{"compound": "bixbyite In2O3", "system": "Al_In, charge +1, spin 1/2, on the In site with 6 O at a mean 2.19 Å, about C2 symmetry, nucleus: In with 5 O at 2.11 to 2.19 Å, 2.53 Å from the atom with the most spin, mean of 2 alike", "method": "hybrid DFT (HSE06)", "remark": "the isotropic part lacks core polarization", "isotropic hyperfine coupling constant a_iso for ¹¹⁵In [MHz]": -130, "anisotropic ¹¹⁵In hyperfine interaction constant b (A∥ = a + 2b) [MHz]": 2.67}
{"compound": "InGaZnO4 (indium gallium zinc oxide)", "space_group": "P2/m", "system": "Zn_In, Ga and Zn ordered in rows, charge 0, spin 1/2, on the In site with 6 O at a mean 2.19 Å, about C2h symmetry, nucleus: In with 6 O at 2.16 to 2.23 Å, 2.18 Å from the atom with the most spin, mean of 4 alike", "method": "DD-PBE0 on HSE06 geometries", "remark": "the isotropic part lacks core polarization", "isotropic hyperfine coupling constant a_iso for ¹¹⁵In [MHz]": -36.6, "anisotropic ¹¹⁵In hyperfine interaction constant b (A∥ = a + 2b) [MHz]": -0.32}